ordered Sn0.5Ge0.5S0.375Se0.625 (Pm, monoclinic), Cl on the Se site (site 4 of 5), 1/10 substitution | LDA | calculated largest gap near EF 0.636 eV | calculated ε(lowest unoccupied) − ε(highest occupied) 0.000 eV
Sb2TeSe2 (C2/m, monoclinic) | rev-vdW-DF2 | isotropic aggregate VS 1.900 km/s | Debye characteristic temperature from elastic data 204.3 K
TaNb6Co6(10-11) surface (R-3m, rhombohedral), 12.6 Å slab | PBEsol | average nearest-neighbor distance 2.494 Å | geometric slab thickness excluding atomic radii 11.73 Å | smallest interatomic separation 2.350 Å
K5PtAuO2 (P4/mmm), S substituting for O, 25% S | TASK | calculated largest gap near EF 1.395 eV | calculated ε(lowest unoccupied) − ε(highest occupied) 1.183 eV
Pd2Cu3 (C2/m, monoclinic), Li on the Pd site, 1/12 substitution | HSE06 | substitutional energy -0.19 eV
V2Pd5(100) surface (C2/c, monoclinic), 12.1 Å slab | HSE06 (remark: doubtful: it includes the strain energy of another functional's geometry) | surface energy γ 1.44 J m-2
ZnCuSn2O6 (R3, rhombohedral) | MS2 | net magnetic moment μ 0.10 μB/atom
ordered In0.25Ga0.5Al0.25P (I-4, tetragonal), neutral Ga-on-In antisite defect, 40-atom supercell, elemental reference states | PBEsol | defect formation energy -0.38 eV
Ru5Pt2 (Immm) | PBEsol | lowest optical-branch frequency at the BZ center (negative for an imaginary mode) 92.99 cm-1
In3Se4 (C2/m), (010) surface, 9.9 Å film | HISS | work function φ 4.67 eV
La3PbC (R-3m, rhombohedral), In on the Pb site, 1/7 substitution | r2SCAN | substitutional energy 0.46 eV
Au (gold), Hf at a substitutional site, 1/27 substitution | optPBE-vdW (remark: doubtful) | substitutional energy -1.56 eV